When an m-Hf<sub>0.5</sub>Zr<sub>0.5</sub>O<sub>2</sub> (010) slab in vacuum (P21/c, 6 cation layers) (Hf and Zr ordered on alternate planes, bare slab with its in-plane cell relaxed, areas taken before relaxation) is calculated with PBEsol on r²SCAN+rVV10 geometries (remark: not checked against measurements), the surface energy (mean of both faces) is 1.35 J/m², the energy relative to the bulk monoclinic (P21/c) phase is 372.1 meV per cation and the magnitude of the difference between its faces' vacuum levels is 0.02 eV.

When the (4 4 -1) free surface of RuAl in Pm-3m, cubic (unreconstructed vicinal with (110) terraces, minimum-energy edge termination in PBEsol with chemical potentials halfway between their limits, least coordinated site 7-coordinate Al, 0.5 extra Al per repeat compared with bulk and terraces) is calculated with r²SCAN+rVV10 on rescaled PBEsol geometries (remark: not checked against measurements), the surface energy (chemical potentials midway between the pure elements' limits) is 2.74 J/m².

When an unsupported (201) nanosheet comprising 8 cationic layers of antipolar Pbca-HfO<sub>2</sub> (pristine surface, indexed using lattice parameters 10.0, 5.2 and 5.0 Å) is calculated with PBEsol on r²SCAN+rVV10 geometries (remark: not checked against measurements), the surface energy (mean of both faces) is 1.61 J/m², the energy relative to the bulk monoclinic (P21/c) phase is 507.0 meV per cation, the energy of the crystal that it was cut from relative to the bulk monoclinic (P21/c) phase is 42.3 meV per cation and the magnitude of the difference between its faces' vacuum levels is 0.00 eV.

We ran r²SCAN+rVV10 on an m-ZrO<sub>2</sub> (011) slab in vacuum (P21/c, 8 cation layers) (double-sided H<sub>2</sub>O adsorption, 1 per side per 38 Å² cell) (remark: this method missed its lab check) and found that its surface energy (mean of both faces, relative to the crystal and free H2O at 0 K) is 0.87 J/m² and its energy change from the bare film (per H2O taken up, negative if favorable) is -2.215 eV.

We ran LDA on r²SCAN+rVV10 geometries on a (10-10) slab in vacuum with 6 cation layers cleaved from bulk wurtzite AlN (space group P6_3mc) (zero adsorbate coverage) (remark: not checked against measurements) and found that its surface energy (mean of both faces) is 2.46 J/m², its energy relative to the bulk wurtzite (P63mc) phase is 395.1 meV per cation and its magnitude of the difference between its faces' vacuum levels is 0.00 eV.

When the (101) surface plane of ZrAl<sub>3</sub> in I4/mmm, tetragonal (outer planes as cut: Al/Al/Al/Zr at depths of 0.0/0.5/1.0/1.5 Å, axes: 4.0 × 4.0 × 17.3 Å) is calculated with RPBE//rev-vdW-DF2 (remark: not checked against measurements), the surface energy (at mid-range chemical potentials) is 1.67 J/m².

We ran r²SCAN+rVV10//rev-vdW-DF2 on the (101) surface of RhSi in Pnma (outer planes as cut: Rh2/Rh2/Si/Si at depths of 0.0/1.7/1.9/2.4 Å, axes: 5.6 × 3.1 × 6.4 Å) (remark: not checked against measurements) and found that its surface energy (at mid-range chemical potentials) is 4.42 J/m².

We ran r²SCAN+rVV10 on anatase TiO<sub>2</sub> (112) (bulk I41/amd, free-standing slab, 6 cation layers) (in-plane lattice: relaxed, reference area: as cut, surfaces: bare) (remark: not checked against measurements) and found that its surface energy (mean of both faces) is 1.17 J/m² and its magnitude of the difference between its faces' vacuum levels is 0.00 eV.

When a free-standing (100) film of 8 cation layers cut from rock salt (Fm-3m) GaN (bare) is calculated with PBEsol on r²SCAN+rVV10 geometries (remark: not checked against measurements), the surface energy (mean of both faces) is 1.05 J/m², the energy relative to the bulk wurtzite (P63mc) phase is 1018.5 meV per cation, the energy of the crystal that it was cut from relative to the bulk wurtzite (P63mc) phase is 873.2 meV per cation and the magnitude of the difference between its faces' vacuum levels is 0.00 eV.

When the (110) surface plane of WSi<sub>2</sub> (C11b structure, unreconstructed) is calculated with RPBE on rescaled PBEsol geometries (remark: not checked against measurements), the surface energy is 2.13 J/m².

When the (101) surface plane of Ni<sub>2</sub>Si in Pnma, orthorhombic (outer planes as cut: Ni/Ni/Si/Ni at depths of 0.0/0.1/0.3/0.6 Å, axes: 5.0 × 3.7 × 7.0 Å) is calculated with optB88-vdW//rev-vdW-DF2 (remark: not checked against measurements), the surface energy (at mid-range chemical potentials) is 2.53 J/m².

We ran one-shot HSE06 on r²SCAN+rVV10 orbitals and geometries on a free-standing (01-12) film of 8 cation layers cut from α (corundum, R-3c) Al2O3 (indexed on a 4.8 × 4.8 × 13.0 Å cell, bare) (remark: not checked against measurements) and found that its surface energy (mean of both faces) is 1.80 J/m² and its energy relative to the bulk α (corundum, R-3c) phase is 341.7 meV per cation.

When the (734) surface plane of Mo in Im-3m, cubic (vicinal to (211), no surface reconstruction) is calculated with LDA on rescaled PBEsol geometries (remark: not checked against measurements), the surface energy is 3.44 J/m². Experimentally, Mo (bcc, Im-3m) has a mean surface energy of 2.2 J/m².

When a free-standing α-Ga<sub>2</sub>O<sub>3</sub>(01-12) thin film (corundum, R-3c, 4 cation layers) (pristine surface, indexed using lattice parameters 5.0, 5.0 and 13.4 Å) is calculated with LDA on r²SCAN+rVV10 geometries (remark: not checked against measurements), the surface energy (mean of both faces) is 1.56 J/m², the energy relative to the bulk β (C2/m) phase is 641.1 meV per cation, the energy of the crystal that it was cut from relative to the bulk β (C2/m) phase is -6.1 meV per cation and the magnitude of the difference between its faces' vacuum levels is 0.00 eV.

We ran r²SCAN+rVV10 on rescaled PBEsol geometries on the (132) surface plane of Al in Fm-3m, cubic (vicinal to (111), no surface reconstruction) (remark: not checked against measurements) and found that its surface energy is 1.29 J/m². As measured, Al (Fm-3m) has a mean surface energy of 1.1 J/m² (300 K, approximate).

When the 6-cation-layer rutile (P42/mnm) GeO<sub>2</sub>(001) slab in vacuum (zero adsorbate coverage) is calculated with one-shot HSE06 on r²SCAN+rVV10 orbitals and geometries (remark: not checked against measurements), the surface energy (mean of both faces) is 2.10 J/m² and the energy relative to the bulk rutile (P42/mnm) phase is 848.7 meV per cation.